## orthorhombic ScGdO₃
r²SCAN (on a learned potential's structures, which DFT didn't relax again where its forces were small, with any size correction from that potential's own relaxations) results
remark: here with no correction for the supercell's size
V_O hopping barrier E_mig for the easiest percolating pathway: 0.59 eV

## tetragonal Mo₂VO₆ (P4₂/mnm)
r²SCAN results
mean atomic volume: 11 Å3/atom

## hexagonal Hf₅BSb₃ (P6₃/mcm), (10-10)-oriented surface
r²SCAN results
surface energy: 1.1 J/m^2

## orthorhombic VPaO₅ (Pbcm), ion: Cu, by: interstitial, directions: 1
a search for hops corrected in HSE06 (with a learned potential, which alone relaxed some or all structures) results
remark: here with no correction for the supercell's size
HSE06 migration barrier of interstitial Cu along the lowest-energy path: 0.62 eV